Q: What does HSE06 give for an O vacancy with added 2 H near the interface of monoclinic HfO2(001) on amorphous SiO2 (6.2 Å into the amorphous SiO2 from interface 1) (remark: one site in one model; its depth differs with its charge)?
A: The net spin moment (charge state +1) is 1 μB and the largest Hirshfeld spin of one atom, on Si (charge state +1) is 0.47 μB.

Q: What does HSE06 give for interstitial O near the interfaces of HfO₂ on an interfacial SiO₂ layer on Si(110) (1.1 Å inside amorphous SiO₂ from interface 1 between SiO₂ and the upper (110) surface of Si, coordinated by 2 Si (q = 0) or 2 Si (q = -2)) (remark: one site in one model; its rebonding leaves an atom further out short of a bond)?
A: The net spin moment (charge state -2) is 0.00 μB, the length of the O atom's shortest bond, to Si (charge state -2) is 1.663 Å and the intrinsic atomic orbital (IAO) charge of the O atom (charge state -2) is -0.95 e.

Q: What does HSE06-D3(BJ) on r2SCAN+rVV10 geometries give for the system of one Cl atom and an unsupported 1H-MoS₂ monolayer with one vacant S site in its upper face (deposited from below, where it comes to rest)?
A: The net spin moment is 1 μB, the size of the largest atomic moment that opposes the main one (in its PAW sphere) is 0.29 μB, the size of the largest atomic moment (in its PAW sphere) is 0.63 μB and the calculated gap between the filled and empty levels at Γ (in a periodic sheet of 80 atoms) is 1.20 eV.

Task: estimate the HSE06 result for sulfur substituting for silicon with added hydrogen close to the interface between Si₄O₅N₂ and Si(001) (in the silicon, 2.9 Å away from interface 1) (remark: one site in one model).
Answer: net spin moment (charge state -1) 0.00 μB

Task: estimate the rev-vdW-DF2 on r2SCAN+rVV10 geometries result for one O2 molecule on free-standing monolayer h-BN with a ten-atom hole (two fused rings) whose 8 rim atoms each carry one H (the relaxed defect's two sides differ, and one is called the upper, in its physisorption well on the upper side) (remark: the molecule can also react with the sheet).
Answer: net spin moment 2 μB

Q: What does r2SCAN give for an extra molybdenum atom in amorphous SiOₓ where x = 1.75 (charge: 0, configurational average over supercells) (remark: the glass is a bond-switching model)?
A: The net spin moment (at the start of migration) is 4 μB, the distance from Mo to its nearest atom (at the start of migration) is 1.98 Å and the strain energy of the glass (at the start of migration) is 5.41 eV.

Q: What does HSE06 give for an N dangling bond (backed by three Ga) with added F near the interface of SiO2 on the polar faces of Al0.25Ga0.75N (1.1 Å into the Al0.25Ga0.75N from interface 2, the N face, (000-1), of Al0.25Ga0.75N against SiO2) (remark: one site in one model; the passivant doesn't stay bonded at the defect; the defect moves or rebonds away from this site)?
A: The net spin moment (charge state -2) is 0.00 μB, the length of the F atom's shortest bond, to Ga (charge state -2) is 1.898 Å and the intrinsic atomic orbital (IAO) charge of the F atom (charge state -2) is -0.50 e.

Q: What does HSE06 give for a near-interfacial V_Si center in a Si₃N₄-on-Si(111) stack (d = 0.7 Å into Si from interface 1, site coordinated by 1 N and 3 Si atoms) (remark: one site in one model; the defect moves or rebonds away from this site)?
A: The net spin moment (charge state +2) is 0.00 μB and the shortest distance across the vacancy, N-Si (charge state +2) is 1.88 Å.

Q: What does HSE06 give for gallium on the silicon site near the interface of SiO₂ on polar-face GaN (depth 2.0 Å in a-SiO₂ from interface 1 with the Ga face (0001) of GaN, site with 4 O neighbours) (remark: one site in one model)?
A: The net spin moment (charge state +1) is 0.00 μB, the length of the Ga atom's shortest bond, to O (charge state +1) is 1.744 Å and the intrinsic atomic orbital (IAO) charge of the Ga atom (charge state +1) is 1.22 e.

Q: What does HSE06 give for a V_O complex with 2 N replacing 2 neighboring O, near the a-Al₂O₃/a-InGaZnO₄ interface (a-Al₂O₃ side of interface 2, d = 0.4 Å) (remark: one site in one model; involves a charge at which two N have bonded as N2 or its anion)?
A: The net spin moment (charge state +5) is 1 μB and the largest Hirshfeld spin of one atom, on N (charge state +5) is 0.41 μB.

Q: What does HSE06 give for near-interface N_Si in SiO₂/4H-SiC (polar faces) (in 4H-SiC, 0.6 Å from C-face SiO₂/4H-SiC(0001̄) interface 2, site coordinated by 4 C) (remark: one site in one model)?
A: The net spin moment (charge state -1) is 0.00 μB, the length of the N atom's shortest bond, to C (charge state -1) is 1.503 Å and the intrinsic atomic orbital (IAO) charge of the N atom (charge state -1) is -0.81 e.

Q: What does HSE06+D3(BJ) give for the O interstitial near the amorphous HfO₂/monolayer MoS₂ interface (5.5 Å from interface 1 in a-HfO₂, coordinated by 1 Hf and 1 O in the +1 charge state and by 3 Hf in the -2 charge state) (remark: one site in one model)?
A: The net spin moment (charge state +1) is 1 μB, the length of the O atom's shortest bond, to O (charge state +1) is 1.343 Å, the intrinsic atomic orbital (IAO) charge of the O atom (charge state +1) is -0.13 e and the largest Hirshfeld spin of one atom, on O (charge state +1) is 0.59 μB.

Q: What does HSE06-D3(BJ) on r2SCAN+rVV10 geometries give for one N atom on an unsupported h-BN monolayer with a 21.8° misorientation tilt boundary of five- and seven-membered rings bearing B–B bonds (where it lands from above, the relaxed defect's two sides differing and one being called the upper)?
A: The net spin moment is 1 μB.

Q: What does rev-vdW-DF2 on r2SCAN+rVV10 geometries give for one C atom on free-standing monolayer h-BN with a Stone-Wales defect (the relaxed defect's two sides differ, and one is called the upper, at the transition state for passing through) (remark: bonds of the sheet break open; the atom heals the defect)?
A: The net spin moment is 2 μB, the size of the largest atomic moment that opposes the main one (in its PAW sphere) is 0.16 μB and the size of the largest atomic moment (in its PAW sphere) is 0.68 μB.

Q: What does HSE06 give for an O vacancy in the interfacial region between HfO₂ and the In-terminated InP(001) substrate (2.1 Å into the amorphous HfO2 from interface 1, the upper cation-terminated (001) face of InP against HfO2, at a site bonded to 3 Hf) (remark: one site in one model; the carrier is trapped on other atoms nearby)?
A: The net spin moment (charge state 0) is 0.00 μB and the shortest distance across the vacancy, Hf-Hf (charge state 0) is 3.58 Å.

Task: estimate the HSE06 result for an Al vacancy near the interface of pseudomorphic Al0.5Ga0.5N on GaN(0001) (4.1 Å into the Al0.5Ga0.5N from interface 1, the Ga face, (0001), of GaN against Al0.5Ga0.5N, at a site bonded to 4 N) (remark: one site in one model).
Answer: net spin moment (charge state -3) 0.00 μB and shortest distance across the vacancy, N-N (charge state -3) 3.55 Å